Computed values

Hf3ZrS4Te4 [No. 8] was studied in PBE+D3(BJ), where its formation energy per atom equals -1.24 eV atom⁻¹. Cl_Se in ZrSeTe [No. 164] (on 1 of 8 sublattice sites) was studied in PBE+D3(BJ), where its unit cell dimension a equals 3.802 Å, its unit cell dimension c equals 12.66 Å, its mean distance between the dopant and its 3 nearest neighbours equals 2.688 Å and its relative change in volume per atom equals -0.300 %. The (110) surface of chalcopyrite AgInSe2 [I-42d] (8.6 Å film) was studied in DFT (PBEsol), where its γ_surf equals 0.33 J m⁻². Within MACE-MPA-0 (machine-learned potential), PdCd2Al [No. 6] is found to have a formation energy per atom of -0.27 eV atom⁻¹. Within DFT (PBE), the (001) surface of ReSTe [F-43m] (10.0 Å film) (remark: doubtful: it includes the strain energy of another functional's geometry) is found to have a γ_surf of 0.51 J m⁻². Sb_Si in Pt2GeSi [No. 26] (+1% biaxial strain in the (001) plane (indexed on the ordered cell), 25% Sb doping) was studied in MS2, where its DOS within ~0.4 eV of E_F equals 0.287 states/eV per atom. Si substituting for Ga (site 1 of 3) in Ga3Al5N8 [P3m1] (16.7% Si) was studied in DFT (PBEsol) (remark: doubtful), where its total spin moment m_s of the cell equals 0.156 μ_B and its largest local magnetic moment (spin contribution) equals 0.042 μ_B. A neutral Cl vacancy (site 1 of 2) in K5Cl4I [C2/m] (30-atom cell) was studied in r2SCAN meta-GGA (remark: doubtful), where its total spin moment m_s of the cell equals 1 μ_B.